r2SCAN+rVV10 run on C₆H₁₈Cr₂N₁₂ (R-3), +0.8% uniaxial strain along [1-100] (remark: doubtful) finished: harmonic average of the effective mass of holes over crystal directions = 6.605 m0
DFT-r2SCAN run on Ba₂UPbO₆ (Fm-3m) finished: harmonic average of the effective mass of holes over crystal directions = 1.847 m0